| crystal | space group | functional | cell length a [Å] | c [Å] |
|---|---|---|---|---|
| Pd4Hf4Te15Cl | P3m1 | r2SCAN+rVV10 | 7.932 | 12.38 |